First-principles data

wurtzite gallium(III) nitride (space group P63mc, no. 186), manganese–hydrogen complex (Mn_Ga–H_i), charge 0, spin 5/2, about C3v symmetry, nucleus: Ga with 4 N at 1.90 to 1.96 Å, 3.28 Å from the atom with the most spin, mean of 6 alike; PBEsol on HSE06 geometries; e²qQ/h for ⁶⁹Ga: -9.29 MHz; atomic spin population (Voronoi partitioning): 0.014 electrons
monoclinic gallia, tungsten substitutional on gallium (WGa), charge +1, spin 1, on the Ga site with 6 O at a mean 2.00 Å, about C1 symmetry, nucleus: Ga with 6 O at 1.92 to 2.08 Å, 3.1 Å from the atom with the most spin; r2SCAN on HSE06 geometries; e²qQ/h for ⁶⁹Ga: 10.8 MHz; atomic spin population (Voronoi partitioning): 0.017 electrons